First-principles data

compound  system  functional  remark  result
amorphous HfO2 bearing 6.7 OH groups per square nanometer  surface Hf atom (bonded to 6 O, and to Cl of the adsorbate; 3.1 Å below the adsorbate-free surface's top heavy atom) beside the adsorbed product of the step O-H* + HfCl4 → O-HfCl3* + HCl, surface coverage 0.84 nm⁻²  PBEsol ΔSCF on r2SCAN+rVV10 geometries  its lab check passed, but had no case like this; one small patch, and a learned potential made the glass; the product may have lower forms; less sure for a transition metal in a compound  Hf 4f7/2 chemical shift referenced to the substrate's own Hf 4f7/2 line 0.48 eV
SiO2(101) (α-cristobalite, single SiOH: 4.9 nm⁻²)  Hf atom (in C8H22HfN3; bonded to 3 N, and to 2 O of the surface) of the adsorbed product of the step O-Hf(NEt2)3* + NH3 → O-Hf(NH2)(NEt2)2* + HNEt2 (earlier: Hf(NEt2)4 binds at O-H and loses NEt2 as HNEt2), surface coverage 0.61 nm⁻²  HSE06 ΔSCF on r2SCAN+rVV10 geometries  not checked against measurements; the product may have lower forms; less sure for a transition metal in a compound  core-level Hf 4f7/2 binding-energy shift (relative to Hf bonded to 4 N in gaseous Hf(NEt2)4) 0.94 eV